amorphous 1:3:2 indium-gallium-zinc oxide, O atom (bonded to 2 Ga and 2 Zn; 2.93 Å from the defect) at an O vacancy holding one H (charge +1; as H on metal; the missing O was bonded to 1 In, 1 Ga and 2 Zn; nearest metals Ga at 1.7 Å, Zn at 2.1 Å, Zn at 2.3 Å, In at 2.8 Å and Ga at 3.5 Å)
functional: LAK on r²SCAN geometries
remark: such values missed their lab check; a learned potential made the glass
nuclear quadrupole coupling constant C_Q of ¹⁷O: 2.67 MHz

a-InGaZnO4 at a low density of 5.53 g/cm³, O atom (bonded to 1 In, 1 Ga and 1 Zn; 3.56 Å from the defect) at an O vacancy (charge +2; the missing O was bonded to 1 In, 1 Ga and 1 Zn; nearest metals Ga at 1.8 Å, Zn at 1.8 Å, In at 2.2 Å, Zn at 2.8 Å and Zn at 3.3 Å)
functional: LAK on r²SCAN geometries
remark: such values missed their lab check; a learned potential made the glass
nuclear quadrupole coupling constant C_Q of ¹⁷O: 4.71 MHz

amorphous 3:2:1 indium-gallium-zinc oxide, O atom (bonded to 3 Ga; 2.39 Å from the defect) at an O vacancy holding one H (charge -1; as H on metal; the missing O was bonded to 2 In and 2 Ga; nearest metals In at 2.0 Å, In at 2.3 Å, Ga at 2.3 Å, Ga at 2.3 Å and In at 2.9 Å)
functional: HSE06 on r²SCAN geometries
remark: such values missed their lab check; a learned potential made the glass; it may ionize in a larger cell; metals trap two of the electrons, and in HSE06 such forms are almost never as stable as charge +1
nuclear quadrupole coupling constant C_Q of ¹⁷O: 5.51 MHz

amorphous In-Zn-O with In:Zn = 1:1, O atom (bonded to 2 In and 2 Zn; 2.85 Å from the defect) at interstitial H (charge +1; as a hydroxyl; nearest metals Zn at 2.2 Å, Zn at 2.3 Å, In at 2.4 Å, Zn at 2.8 Å and In at 2.9 Å)
functional: HSE06 on r²SCAN geometries
remark: such values missed their lab check; a learned potential made the glass; the sign means little, as η is near 1
nuclear quadrupole coupling constant C_Q of ¹⁷O: -1.26 MHz